Calculated properties

unsupported (001) nanosheet comprising 6 cationic layers of orthorhombic Pca21-HfO2, polar axis ∥ c, H2O adsorbed on both sides (4 per side per 26 Å² cell), the positive side losing 1 H⁺ per cell to the negative side
functional: one-shot HSE06 on r2SCAN+rVV10 orbitals and geometries
remark: not checked against measurements; rough, as the bare film leaves this phase
ΔE per cell for H2O uptake by the bare film (ΔE < 0 is favorable): -6.879 eV

unsupported (001) nanosheet comprising 2 cationic layers of orthorhombic Pca21-ZrO2, polar c axis, 2 O replaced by 2 F apiece on each surface per 27 Å² cell, faces labeled by the as-cut polarization
functional: r2SCAN+rVV10
remark: not checked against measurements; the film left that phase as it relaxed, and what it became depends on the search; rough, as the bare film leaves this phase
ΔE per O → 2 F exchange vs. the bare slab (HF in, H2O out, negative if favorable): -2.500 eV

unsupported (001) nanosheet comprising 8 cationic layers of orthorhombic Pca21-Hf0.5Zr0.5O2, P ∥ c, alternating Hf/Zr planes, 2 H2O(ads) per face and 1 H⁺ moved (P+ face → P− face) per 26 Å²
functional: LDA on r2SCAN+rVV10 geometries
remark: not checked against measurements; rough, as the bare film leaves this phase
ΔE per cell for H2O uptake by the bare film (ΔE < 0 is favorable): -8.671 eV